Simulation summary

crystal  space group  theory  result
MgYPd5As2  P4/mmm  r2SCAN meta-GGA  average DOS within approximately ±0.4 eV of the Fermi level 0.292 states/eV per atom; Hill shear modulus 32.84 GPa; Young's modulus E in the Hill approximation 90.87 GPa; elastic stiffness constant C11 192.3 GPa; elastic stiffness constant C12 65.72 GPa; elastic stiffness constant C13 123.3 GPa
PSbSr₃  No. 59  r2SCAN meta-GGA  electron effective mass m* 0.50 m₀